{"formula": "Cs₂HgCl₄ (caesium tetrachloromercurate)", "sg": "P2₁/c, monoclinic", "xc": "r2SCAN", "calculated density [g cm⁻³]": 3.97, "decomposition energy ΔE_d (compound minus competing phases) [meV atom⁻¹]": 9, "cohesive energy [eV/atom]": 2.68}
{"formula": "PbICl (lead chloroiodide)", "sg": "Cmcm, orthorhombic", "xc": "rev-vdW-DF2", "calculated density [g cm⁻³]": 6.00}
{"formula": "BiBeF₅ (bismuth beryllium fluoride)", "sg": "P1, triclinic", "xc": "r²SCAN+rVV10", "calculated density [g cm⁻³]": 5.74, "decomposition energy ΔE_d (compound minus competing phases) [meV atom⁻¹]": 60, "cohesive energy [eV/atom]": 4.53}
{"formula": "PtSe (platinum selenide)", "sg": "P4/mbm, tetragonal", "xc": "r2SCAN", "calculated density [g cm⁻³]": 11.03, "decomposition energy ΔE_d (compound minus competing phases) [meV atom⁻¹]": 129, "cohesive energy [eV/atom]": 4.37}
{"formula": "intermetallic Zr₃Ir₂PtAl₃", "sg": "P6̄2m, hexagonal", "xc": "PBEsol", "calculated density [g cm⁻³]": 10.05, "electronic DOS g(E_F) [per eV per atom]": 0.46}
{"formula": "TlAgS (thallium silver sulfide)", "sg": "Pnma, orthorhombic", "xc": "r²SCAN+rVV10", "calculated density [g cm⁻³]": 8.58, "decomposition energy ΔE_d (compound minus competing phases) [meV atom⁻¹]": 3, "cohesive energy [eV/atom]": 3.14}
{"formula": "LuAuO2", "sg": "P63/mmc", "xc": "r2SCAN", "calculated density [g cm⁻³]": 10.74, "decomposition energy ΔE_d (compound minus competing phases) [meV atom⁻¹]": 57, "cohesive energy [eV/atom]": 5.78}
{"formula": "BaNb2O6", "sg": "C2/m", "experiment": "BaNb2O6 (orthorhombic): density 5.44 g/cm³ (298 K)", "xc": "r²SCAN+rVV10", "calculated density [g cm⁻³]": 5.35, "decomposition energy ΔE_d (compound minus competing phases) [meV atom⁻¹]": 112, "cohesive energy [eV/atom]": 6.71}
{"formula": "Li2MgIrSi", "sg": "R3m", "xc": "r2SCAN", "calculated density [g cm⁻³]": 6.11, "cohesive energy [eV/atom]": 3.82, "electronic DOS g(E_F) [per eV per atom]": 0.145}
{"formula": "Er3AuGeS7", "sg": "P63", "xc": "PBEsol", "calculated density [g cm⁻³]": 7.01}
{"formula": "BaAg₂O₄ (barium silver oxide)", "sg": "I4₁/a, tetragonal", "xc": "r2SCAN", "calculated density [g cm⁻³]": 6.55, "decomposition energy ΔE_d (compound minus competing phases) [meV atom⁻¹]": -90, "cohesive energy [eV/atom]": 3.81}
{"formula": "KYCu2O4", "sg": "P4/mmm", "xc": "r2SCAN", "calculated density [g cm⁻³]": 5.10, "decomposition energy ΔE_d (compound minus competing phases) [meV atom⁻¹]": 4, "cohesive energy [eV/atom]": 4.91}
{"formula": "TlAgSb2Te4", "sg": "R-3m", "xc": "r2SCAN", "calculated density [g cm⁻³]": 7.09, "cohesive energy [eV/atom]": 2.56}
{"formula": "SrGa₄O₇ (strontium gallium oxide)", "sg": "C2/c, monoclinic", "xc": "r2SCAN", "calculated density [g cm⁻³]": 4.65, "decomposition energy ΔE_d (compound minus competing phases) [meV atom⁻¹]": 4, "cohesive energy [eV/atom]": 5.06}
{"formula": "BN (boron nitride)", "sg": "R3m, rhombohedral", "experiment": "BN (phase not stated): density 2.27 g/cm³ (ceramic)", "xc": "optB86b-vdW", "calculated density [g cm⁻³]": 2.31}
{"formula": "intermetallic KBaNiGa", "sg": "Cmcm, orthorhombic", "xc": "r2SCAN", "calculated density [g cm⁻³]": 3.20, "decomposition energy ΔE_d (compound minus competing phases) [meV atom⁻¹]": 32, "cohesive energy [eV/atom]": 2.84, "electronic DOS g(E_F) [per eV per atom]": 0.69}